Crystal & Space group & Functional & Energy of mixing ΔE$_{mix}$ (reference states: BaFeO$_{3}$ and SrFeO$_{3}$, both in space group Pm$\bar{3}$m) [meV atom⁻¹] & ν$_{H}$ & Polycrystalline longitudinal sound velocity [km/s] & v$_{t}$ (polycrystal) [km/s] & Elastic Debye temperature θ$_{D}$ [K] \\
\hline
cubic BaSrFe$_{2}$O$_{6}$ & Fm$\bar{3}$m & PBEsol & 8.663 & 0.243 & 6.867 & 4.002 & 588.8 \\